Cs2Ba2US6 in C2/m by DFT-HSE06 -> calculated VBM–CBM gap 2.43 eV
orthorhombic La12Ni6O25 in C222, No. 21 by DFT-HSE06 -> calculated VBM–CBM gap 0.00 eV
rhombohedral Ba3La4O9 in R3, No. 146 by DFT-HSE06 -> calculated VBM–CBM gap 4.38 eV
orthorhombic Ti3NiPt2GaAl2 in Amm2, No. 38 by DFT-r2SCAN -> calculated VBM–CBM gap 0.00 eV